Calculated properties

Task: estimate the r2SCAN meta-GGA result for PtNi₇Si₈ (P1̄, no. 2).
Answer: mean on site force constant (Ni) 165 N/m, mean on site force constant (Pt) 241 N/m and mean on site force constant (Si) 171 N/m

Q: What does r2SCAN+rVV10 give for Ba2SiSe4 (P21/m)?
A: The mean on site force constant (Ba) is 59 N/m, the mean on site force constant (Si) is 254 N/m and the mean on site force constant (Se) is 106 N/m.

Q: What does r2SCAN meta-GGA give for AlNi₂Ti₂Sb (I4̄2d, no. 122)?
A: The mean on site force constant (Ti) is 165 N/m, the mean on site force constant (Ni) is 169 N/m, the mean on site force constant (Al) is 147 N/m and the mean on site force constant (Sb) is 204 N/m.

Task: estimate the r2SCAN+U result for CaVC₂O₆ (R3̄, no. 148).
Answer: mean on site force constant (Ca) 125 N/m, mean on site force constant (V) 226 N/m, mean on site force constant (C) 899 N/m and mean on site force constant (O) 401 N/m

Task: estimate the r2SCAN+U result for MnSr₂SbO₆ (I4/m, no. 87).
Answer: mean on site force constant (Sr) 107 N/m, mean on site force constant (Mn) 300 N/m, mean on site force constant (Sb) 585 N/m and mean on site force constant (O) 184 N/m

Task: estimate the r2SCAN meta-GGA result for half-Heusler CoVGe.
Answer: mean on site force constant (V) 210 N/m, mean on site force constant (Co) 245 N/m and mean on site force constant (Ge) 206 N/m

Q: What does r2SCAN meta-GGA give for monoclinic MoZnO₄?
A: The mean on site force constant (Zn) is 123 N/m, the mean on site force constant (Mo) is 692 N/m and the mean on site force constant (O) is 241 N/m.

Task: estimate the r2SCAN+rVV10 result for Pt2Te3 (R-3m).
Answer: mean on site force constant (Pt) 199 N/m and mean on site force constant (Te) 135 N/m

Task: estimate the r2SCAN meta-GGA result for Suzuki-type MgLi₆Cl₈ (Fm3̄m, no. 225).
Answer: mean on site force constant (Li) 24 N/m, mean on site force constant (Mg) 105 N/m and mean on site force constant (Cl) 58 N/m

Task: estimate the r2SCAN+U result for Ni₂La₂O₅ (P4₂/m, no. 84).
Answer: mean on site force constant (La) 203 N/m, mean on site force constant (Ni) 302 N/m and mean on site force constant (O) 180 N/m

Task: estimate the r2SCAN+rVV10 result for Sc₂TeS₂ (Immm, no. 71).
Answer: mean on site force constant (Sc) 123 N/m, mean on site force constant (Te) 90 N/m and mean on site force constant (S) 123 N/m

Q: What does r2SCAN meta-GGA give for Er2OS2 (P21/c)?
A: The mean on site force constant (Er) is 178 N/m, the mean on site force constant (O) is 182 N/m and the mean on site force constant (S) is 117 N/m.

Q: What does r2SCAN+U give for MnZnCa₃O₆ (R3̄c, no. 167)?
A: The mean on site force constant (Ca) is 132 N/m, the mean on site force constant (Zn) is 131 N/m, the mean on site force constant (Mn) is 495 N/m and the mean on site force constant (O) is 174 N/m.

Task: estimate the r2SCAN+rVV10 result for Bi2Sn3Se6 (R-3m).
Answer: mean on site force constant (Bi) 80 N/m, mean on site force constant (Sn) 47 N/m and mean on site force constant (Se) 63 N/m

Q: What does r2SCAN+rVV10 give for Sr₄PBr₅ (C2/m, no. 12)?
A: The mean on site force constant (Sr) is 78 N/m, the mean on site force constant (P) is 97 N/m and the mean on site force constant (Br) is 44 N/m.

Task: estimate the r2SCAN meta-GGA result for Sn₃Ca₉N₂ (P3̄m1, no. 164).
Answer: mean on site force constant (Ca) 79 N/m, mean on site force constant (Sn) 54 N/m and mean on site force constant (N) 127 N/m

Task: estimate the r2SCAN+rVV10 result for Fr2TcCl6 (Fm-3m).
Answer: mean on site force constant (Fr) 32 N/m, mean on site force constant (Tc) 291 N/m and mean on site force constant (Cl) 79 N/m

Q: What does r2SCAN meta-GGA give for Be₂Pr₂GeO₇ (P4̄2₁m, no. 113)?
A: The mean on site force constant (Pr) is 227 N/m, the mean on site force constant (Be) is 252 N/m, the mean on site force constant (Ge) is 604 N/m and the mean on site force constant (O) is 245 N/m.

Task: estimate the r2SCAN meta-GGA result for ordered Ba₁.₅Sr₀.₅Si (Pmc2₁, no. 26).
Answer: mean on site force constant (Ba) 51 N/m, mean on site force constant (Sr) 37 N/m and mean on site force constant (Si) 53 N/m

Q: What does r2SCAN meta-GGA give for NbRhGe (F-43m)?
A: The mean on site force constant (Nb) is 237 N/m, the mean on site force constant (Rh) is 240 N/m and the mean on site force constant (Ge) is 157 N/m.

Q: What does r2SCAN+rVV10 give for Sr2VS4 (Pnn2)?
A: The mean on site force constant (Sr) is 72 N/m, the mean on site force constant (V) is 302 N/m and the mean on site force constant (S) is 113 N/m.

Q: What does r2SCAN+rVV10 give for VAgP₂Se₆ (P1, no. 1)?
A: The mean on site force constant (Ag) is 22 N/m, the mean on site force constant (V) is 150 N/m, the mean on site force constant (P) is 288 N/m and the mean on site force constant (Se) is 123 N/m.

Q: What does r2SCAN+rVV10 give for PdKPS₄ (P4₂/mnm, no. 136)?
A: The mean on site force constant (K) is 26 N/m, the mean on site force constant (Pd) is 221 N/m, the mean on site force constant (P) is 385 N/m and the mean on site force constant (S) is 162 N/m.

Q: What does r2SCAN+U give for Cr2MoSiO6 (P1)?
A: The mean on site force constant (Cr) is 289 N/m, the mean on site force constant (Mo) is 342 N/m, the mean on site force constant (Si) is 404 N/m and the mean on site force constant (O) is 256 N/m.